Simulation summary

Within GGA-PBEsol, RuNi<sub>2</sub>Ge<sub>3</sub> in P4/mmm is found to have a C<sub>33</sub> of 242.6 GPa, a C<sub>44</sub> of 28.91 GPa, a ν<sub>VRH</sub> of 0.398, a longitudinal wave velocity of the polycrystalline aggregate of 4.993 km s⁻¹, an aggregate shear-wave velocity V<sub>S</sub> of 2.058 km s⁻¹ and an elastic Debye temperature θ<sub>D</sub> of 295.9 K.

Hf5TiSn2 in I4/mmm was studied in GGA-PBEsol, where its C<sub>33</sub> equals 152.7 GPa, its C<sub>44</sub> equals 88.84 GPa, its max. Γ phonon freq. (computed cell) equals 177.4 cm-1, its ν<sub>VRH</sub> equals 0.317, its longitudinal wave velocity of the polycrystalline aggregate equals 3.938 km s⁻¹ and its aggregate shear-wave velocity V<sub>S</sub> equals 2.040 km s⁻¹.

Within HSE06+D3(BJ), SnPt2Se6 in P-3m1 is found to have a C<sub>33</sub> of 44.00 GPa, a C<sub>44</sub> of 25.34 GPa and a ν<sub>VRH</sub> of 0.262.

ZrSnS<sub>4</sub> in I-4 was studied in GGA-PBEsol, where its C<sub>33</sub> equals 26.79 GPa, its C<sub>44</sub> equals 9.04 GPa, its ν<sub>VRH</sub> equals 0.267, its longitudinal wave velocity of the polycrystalline aggregate equals 2.310 km s⁻¹, its aggregate shear-wave velocity V<sub>S</sub> equals 1.303 km s⁻¹ and its elastic Debye temperature θ<sub>D</sub> equals 142.1 K.

Hf<sub>2</sub>Ti<sub>2</sub>Al<sub>3</sub> in P6/mmm was studied in HSE, where its C<sub>33</sub> equals 207.1 GPa, its C<sub>44</sub> equals 84.49 GPa, its ν<sub>VRH</sub> equals 0.177, its longitudinal wave velocity of the polycrystalline aggregate equals 5.917 km s⁻¹, its aggregate shear-wave velocity V<sub>S</sub> equals 3.708 km s⁻¹ and its elastic Debye temperature θ<sub>D</sub> equals 464.9 K.

Within GGA-PBEsol, SrSc<sub>2</sub>HfO<sub>6</sub> in R-3 is found to have a C<sub>33</sub> of 133.1 GPa, a C<sub>44</sub> of 31.37 GPa, a ν<sub>VRH</sub> of 0.268, a longitudinal wave velocity of the polycrystalline aggregate of 5.966 km s⁻¹, an aggregate shear-wave velocity V<sub>S</sub> of 3.361 km s⁻¹ and an elastic Debye temperature θ<sub>D</sub> of 452.8 K.

Within GGA-PBEsol, ZrPd<sub>2</sub>P<sub>2</sub> in P-3m1 is found to have a C<sub>33</sub> of 223.8 GPa, a C<sub>44</sub> of 75.39 GPa, an orientationally averaged unscreened plasma frequency of 5.719 eV, an in-plane Drude plasma frequency of 5.465 eV, an intraband plasma frequency ω<sub>p</sub> (E ∥ c) of 6.197 eV and a bulk resistivity × MFP, directional mean of 8.983 10⁻¹⁶ Ω m².

Within GGA-PBEsol, CuNiP in P4/nmm is found to have a C<sub>33</sub> of 318.7 GPa, a C<sub>44</sub> of 7.47 GPa, an orientationally averaged unscreened plasma frequency of 5.695 eV, an in-plane Drude plasma frequency of 5.861 eV, an intraband plasma frequency ω<sub>p</sub> (E ∥ c) of 5.347 eV and a bulk resistivity × MFP, directional mean of 7.644 10⁻¹⁶ Ω m².

Within GGA-PBEsol, Zr<sub>6</sub>FeIn<sub>2</sub> in P-62m is found to have a C<sub>33</sub> of 159.4 GPa, a C<sub>44</sub> of 39.42 GPa, a ν<sub>VRH</sub> of 0.331, a longitudinal wave velocity of the polycrystalline aggregate of 4.650 km s⁻¹, an aggregate shear-wave velocity V<sub>S</sub> of 2.336 km s⁻¹ and an elastic Debye temperature θ<sub>D</sub> of 283.9 K.

PdCu<sub>4</sub> in I4/m was studied in HSE, where its C<sub>33</sub> equals 167.3 GPa, its C<sub>44</sub> equals 65.60 GPa, its ν<sub>VRH</sub> equals 0.357, its longitudinal wave velocity of the polycrystalline aggregate equals 4.524 km s⁻¹, its aggregate shear-wave velocity V<sub>S</sub> equals 2.133 km s⁻¹ and its elastic Debye temperature θ<sub>D</sub> equals 306.7 K.

Within GGA-PBEsol, LaYGa2Zn2 in P-3m1 is found to have a C<sub>33</sub> of 97.95 GPa, a C<sub>44</sub> of 58.92 GPa, an orientationally averaged unscreened plasma frequency of 3.463 eV, an in-plane Drude plasma frequency of 3.962 eV, an intraband plasma frequency ω<sub>p</sub> (E ∥ c) of 2.142 eV and a bulk resistivity × MFP, directional mean of 19.10 10⁻¹⁶ Ω m².

Within GGA-PBEsol, ordered In<sub>0.2</sub>Ga<sub>0.4</sub>Al<sub>0.4</sub>Sb in I-4m2 is found to have a C<sub>33</sub> of 75.43 GPa, a C<sub>44</sub> of 34.87 GPa, a ν<sub>VRH</sub> of 0.268, a Vickers hardness H<sub>V</sub> from an empirical formula of 4.184 GPa, a longitudinal wave velocity of the polycrystalline aggregate of 4.147 km s⁻¹ and an aggregate shear-wave velocity V<sub>S</sub> of 2.335 km s⁻¹.